We ran r2SCAN meta-GGA on Mn2Ni9Bi (P4/mmm) and found that its bulk elastic modulus is 172 GPa.

When CaAgAl3 (No. 63) is calculated with r2SCAN meta-GGA, the bulk elastic modulus is 70 GPa.

When Ca2NiGa3 (Cm) is calculated with r2SCAN meta-GGA, the bulk elastic modulus is 60 GPa.

We ran r2SCAN meta-GGA on ordered In0.75Ga0.25P (No. 215) and found that its bulk elastic modulus is 72 GPa.

We ran r2SCAN meta-GGA on Ca2Cu(PO4)2 (No. 2) and found that its bulk elastic modulus is 69 GPa.

We ran r2SCAN+rVV10 on La4Sb2N2S (No. 12) and found that its bulk elastic modulus is 40 GPa.

When ScMgRhGa (No. 216) is calculated with r2SCAN meta-GGA, the bulk elastic modulus is 105 GPa.

When Sc2Pd9Sb (No. 123) is calculated with r2SCAN meta-GGA, the bulk elastic modulus is 162 GPa.